Relaxed structures from a DFT study of the aqueous cleavage of the In-Sb bond of InCl2(H2O)-SbH2 (a cluster model of InSb) by water; 3 further explicit waters, hydrolysis

They can include metastable forms and fragments. Learned potentials proposed many of the starting structures.

The products' complex (2 Cl, 12 H, 1 In, 5 O and 1 Sb atoms, singlet), relaxed in B3LYP-D4 in a continuum of water:
21
pbc="F F F"
O -1.492 0.177 3.015
In -1.164 0.419 0.718
Cl -3.357 1.531 0.403
Cl -1.893 -1.911 0.446
Sb 1.268 -3.031 -1.566
O 1.34 2.338 -1.148
O 0.945 -0.504 1.158
O -0.57 0.515 -1.495
O -0.061 2.171 1.09
H -0.974 -0.547 3.407
H -1.207 0.977 3.491
H 2.351 -3.655 -2.743
H 0.346 -4.477 -1.549
H 1.64 0.172 1.102
H 0.263 -2.337 -2.775
H 1.215 -1.205 0.533
H 1.206 3.186 -1.598
H -0.668 2.918 1.202
H -0.246 -0.323 -1.866
H 0.871 2.421 -0.263
H 0.187 1.166 -1.563
